Ca1 N6 Zr5 in C2/m, (010) surface, thickness t = 9.7 Å / PET-MAD-S 1.6 (machine-learned potential) / E_surf: 3.31 J m⁻²
Al1 Hg4 Rb2 Sc1 Te8 in P222 / PBEsol / V/N: 36.5 A^3/atom
ordered Cd0.25Hg0.75Se0.25Te0.75 in R3m, As(Se) defect, 1 out of 4 / r2SCAN (remark: doubtful) / substitution energy: 1.17 eV
Mg2 Pt1 in I4/mcm, (101) surface, thickness t = 10.5 Å / HSE06 / computed band gap Eg: 0.00 eV
orthorhombic perovskite BaTiO3, Te(Ti) defect, 1 out of 6 / DD-RSH-CAM / computed maximum gap around the Fermi energy: 3.584 eV / computed energy of the lowest unoccupied state relative to the highest occupied state: 3.584 eV [expt.: undoped BaTiO3 (tetragonal, P4mm): band gap = 3.3 eV]
TiNiSi-type YPdAl, (001) surface, thickness t = 11.5 Å / HSE06 / density of electronic states g(E) within roughly 0.2 eV on either side of the Fermi level: 0.543 states/eV per atom
ordered CaBiO2I0.25Br0.75 in Cm / HSE06 / V/N: 20.5 A^3/atom
Mg3 O4 V1 in Pm-3m / LAK / maximum site-projected spin moment: 2.583 μB
Ag2 Co2 Cu3 in C2/m / EAM (force field) (remark: doubtful: it relaxed to a cell whose proportions differ from the given one's by over 8%; without LO-TO splitting) / ω_max(Γ): 239 cm^-1
Ni4Au2CuAg2 in C2/m / HSE06 / density of electronic states g(E) within roughly 0.4 eV on either side of the Fermi level: 0.261 states/eV per atom / spin polarization near EF: -16.56 % / maximum site-projected spin moment: 0.991 μB
ordered CdS0.5Se0.5 in P3m1, neutral V(S) defect (site 1 of 2), 32-atom host supercell / PBEsol / computed maximum gap around the Fermi energy: 1.086 eV / computed energy of the lowest unoccupied state relative to the highest occupied state: 1.086 eV
Hf1 Mo1 N4 Ti2 in P-3m1, neutral Hf(Ti) defect, 32-atom host supercell / r2SCAN / density of electronic states g(E) within roughly 0.4 eV on either side of the Fermi level: 0.442 states/eV per atom
Mg2Rh in P-62m / r2SCAN / density of electronic states g(E) within roughly 0.2 eV on either side of the Fermi level: 0.329 states/eV per atom
Cr3Co, (001) film, about 8 Å thick ({110} on the underlying cubic axes), with Cu for the outermost Co / LDA (remark: doubtful) / electron work function: 4.89 eV
Cu2MoBr6 in R-3 / LDA / magnetic moment per atom: 0.22 Bohr magnetons per atom
Hf1 O3 Sr1 in Cmcm, Ag(Sr) defect (4-fold site), 1 out of 8 / LDA (remark: doubtful: it includes the strain energy of another functional's geometry) / substitution energy: 7.77 eV
In2 Sc1 Zr9 in P4/mmm, neutral V(Zr) defect (site 3 of 4), 24-atom host supercell / HISS / density of electronic states g(E) within roughly 0.4 eV on either side of the Fermi level: 0.790 states/eV per atom
Al3 Ca2 in Fdd2, (100) surface, thickness t = 10.1 Å / r2SCAN / average nearest-neighbor distance: 2.808 angstrom / vertical distance between the film's topmost and bottommost nuclei: 9.129 angstrom / closest atom–atom distance: 2.596 angstrom
Co2 Sc1 Ti1 in Fm-3m / MACE-MPA-0 (machine-learned potential) / G_VRH: 51.09 GPa / VRH Young's modulus: 137.6 GPa / elastic constant C11: 231.2 GPa / elastic constant C12: 108.7 GPa / elastic constant C44: 45.24 GPa / ν (Hill average): 0.347
Cu1 Ge2 Ir1 La1 in I-4m2, Pd(Ir) defect, 1 out of 5 / AM05 (remark: doubtful: it includes the strain energy of another functional's geometry) / substitution energy: -0.63 eV
ordered In0.5Ga0.5P0.5Sb0.5 in Pmm2, (100) surface, thickness t = 6.3 Å / PBEsol / E_surf: 0.54 J m⁻²
GaVO4 in P2/c / HSE06 / computed band gap Eg: 2.91 eV
TiSi2-type RuAl2, (100) surface, thickness t = 3.5 Å / SevenNet-l3i5 (machine-learned potential) / E_surf: 2.02 J m⁻²
ordered In1.5Ga2.5C3 in Pm / OFR2 (remark: doubtful: it includes the strain energy of another functional's geometry) / formation enthalpy: 0.65 eV/atom